1. Ca$_{2}$SnBi$_{2}$ (P6$_{3}$/mmc, hexagonal): r2SCAN+rVV10 mean Bader charge (Ca) 1.40 e, mean Bader charge (Sn) -0.33 e, mean Bader charge (Bi) -1.23 e
2. Y$_{3}$MgSc$_{3}$Se$_{8}$ (R$\bar{3}$m, rhombohedral): r²SCAN mean Bader charge (Y) 1.80 e, mean Bader charge (Mg) 1.69 e, mean Bader charge (Sc) 1.65 e, mean Bader charge (Se) -1.50 e
3. La$_{2}$Ir$_{2}$Al (C2/c, monoclinic): r²SCAN mean Bader charge (La) 1.39 e, mean Bader charge (Ir) -2.05 e, mean Bader charge (Al) 1.32 e
4. CsPuSeF2 (Cmcm): r2SCAN+rVV10 mean Bader charge (Cs) 0.89 e, mean Bader charge (Pu) 1.95 e, mean Bader charge (Se) -1.25 e, mean Bader charge (F) -0.80 e
5. BaBe$_{2}$SnCl$_{8}$ (R$\bar{3}$, rhombohedral): r2SCAN+rVV10 mean Bader charge (Ba) 1.67 e, mean Bader charge (Be) 1.72 e, mean Bader charge (Sn) 1.40 e, mean Bader charge (Cl) -0.81 e
6. Rb$_{4}$SnBr$_{6}$ (R$\bar{3}$c, rhombohedral): r2SCAN+rVV10 mean Bader charge (Rb) 0.85 e, mean Bader charge (Sn) 1.14 e, mean Bader charge (Br) -0.76 e
7. NaPtPaS$_{3}$ (Cmcm, orthorhombic): r²SCAN mean Bader charge (Na) 0.89 e, mean Bader charge (Pt) -0.29 e, mean Bader charge (Pa) 2.21 e, mean Bader charge (S) -0.94 e
8. Mg6Ag2In (Immm): r²SCAN mean Bader charge (Mg) 1.34 e, mean Bader charge (Ag) -2.67 e, mean Bader charge (In) -2.72 e
9. WMoCo (Fddd, orthorhombic): r²SCAN mean Bader charge (W) 0.34 e, mean Bader charge (Mo) 0.46 e, mean Bader charge (Co) -0.80 e
10. Y$_{4}$PS$_{2}$ (C2/m, monoclinic): r²SCAN mean Bader charge (Y) 1.44 e, mean Bader charge (P) -2.38 e, mean Bader charge (S) -1.70 e
11. Zr$_{5}$TaSb$_{2}$ (I4/mcm, tetragonal): r²SCAN mean Bader charge (Zr) 0.98 e, mean Bader charge (Ta) -1.56 e, mean Bader charge (Sb) -1.68 e
12. C$_{20}$H$_{22}$N$_{8}$Pd (P$\bar{1}$, triclinic): r2SCAN+rVV10 mean Bader charge (Pd) 0.87 e, mean Bader charge (C) 0.31 e, mean Bader charge (N) -1.00 e, mean Bader charge (H) 0.04 e